1. Al4SnBi2Te (I-42m): hybrid DFT (HSE06) calculated band gap 1.07 eV
2. CaTi4Rh5 (P4/mmm): DFT (r2SCAN) net moment 0.00 μB per atom
3. β-Ta2N: DFT (r2SCAN) share of the equilibrium shape on {0001} 10.2 %
4. PdGe64 (R-3m): hybrid DFT (HSE06) calculated band gap with spin-orbit coupling 0.35 eV
5. Sc2MoO6 (P4_2/mnm): hybrid DFT (HSE06) calculated band gap 3.08 eV
6. LiGe3AsTe5 (R3m): hybrid DFT (HSE06) calculated band gap 0.85 eV
7. Ta4Mo3Ir (Im-3m): DFT (r2SCAN) density 15.20 g/cm³, energy above competing phases -5 meV/atom, cohesive energy 7.36 eV/atom, states at Fermi level 0.71 per eV per atom
8. SrV3O6 (Immm): hybrid DFT (HSE06) calculated least direct gap 1.27 eV